Simulation summary

Calculations on the (11-20) face of VNiF (vanadium nickel fluoride) [R3m] (slab thickness = 3.9 Å) with LDA yield an electronic density of states near the Fermi level (within about 0.2 eV) of 1.331 states/eV per atom.
Calculations on a (100) film of PdNi5 (about 8 Å thick ({110} on the underlying cubic axes), with Pt for the outermost Ni) with GGA-PBE yield an electronic density of states near the Fermi level (within about 0.2 eV) of 1.464 states/eV per atom, a spin polarization near E<sub>F</sub> of -59.08 % and a highest spin magnetic moment among all atomic sites of 0.803 μB.
With PBE+D3(BJ), we obtain for the (0001) face of NaBi<sub>3</sub> intermetallic [P6<sub>3</sub>/mmc] (slab thickness = 8.4 Å) an electronic density of states near the Fermi level (within about 0.2 eV) of 0.377 states/eV per atom.
Calculations on a 2D form of Cl2 N2 Sb1 V1 [R3m] (2L) with PBE+D3(BJ) yield an electronic density of states near the Fermi level (within about 0.2 eV) of 0.397 states/eV per atom, a spin polarization near E<sub>F</sub> of 21.46 % and a highest spin magnetic moment among all atomic sites of 0.408 μB.